amorphous SiO2 with 4.1 OH/nm², reaction O-H* + Ru(PhEt)(Et-chd) → O-Ru(PhEt)(Et-chd·H)* (Ru(PhEt)(Et-chd) = (1-ethyl-1,4-cyclohexadiene)(ethylbenzene)ruthenium) at a full inhibitor layer of trimethoxy(propyl)silane (bound by Si(nPr)(OMe)3 + H* → SiC5H13O2* + CH4O; 2.8 per nm²), 1.45 nm² supercell, gas pressure 10 Pa by transition-state theory on optB88-vdW//r2SCAN+rVV10 (remark: not checked against measurements; a structure isn't fully relaxed; from a constrained structure, not a true saddle; one patch of a glass that a learned potential made; the slab has a lower form; with estimated vibrations) => log k (base 10, k in s⁻¹) for the surface reaction from the adsorbed state at 250 °C -48.3
bare amorphous HfO2 substrate, reaction Ru(EtCp)2 → Ru(EtCp)* + EtCp* (Ru(EtCp)2 = bis(ethylcyclopentadienyl)ruthenium), supercell area of 1.19 nm² by optB88-vdW//r2SCAN+rVV10 (remark: r2SCAN+rVV10 missed its lab check on barriers; a lower path may exist; one patch of a glass that a learned potential made) => ΔE_TS (vs. separated reactants) 0.84 eV
clean tungsten (110) surface, reaction [C4H9S]* + Mo(NtBu)2(NMe2)2 → NMe2* + [C4H9S]Mo(NtBu)2(NMe2) (Mo(NtBu)2(NMe2)2 = bis(tert-butylimido)bis(dimethylamido)molybdenum) at a full inhibitor layer of butanethiol (bound by BuSH → C4H9S* + ½ H2; 6.1 per nm²), less one molecule per cell,, supercell area of 1.48 nm² by rev-vdW-DF2//r2SCAN+rVV10 (remark: not checked against measurements; from a constrained structure, not a true saddle; the reference layer relaxed to a lower form) => ΔE_TS (vs. separated reactants) 7.24 eV, energy barrier with respect to the adsorbed state 7.91 eV
H-passivated 4H-SiC(0001) with one H atom per top-layer Si, bis(ethylbenzene)molybdenum adsorbed, supercell area of 0.98 nm² by transition-state theory on rev-vdW-DF2//r2SCAN+rVV10 (remark: not checked against measurements; a structure isn't fully relaxed; crowded by its periodic images; on the hexagonally stacked one of this polytype's two terraces) => k_B T² d ln k_des/dT for molecular desorption at 250 °C 0.63 eV, base-10 logarithm of the rate constant for desorption of the intact molecule in s⁻¹ at 150 °C 10.1, base-10 logarithm of the rate constant for desorption of the intact molecule in s⁻¹ at 250 °C 11.6, base-10 logarithm of the rate constant for desorption of the intact molecule in s⁻¹ at 350 °C 12.5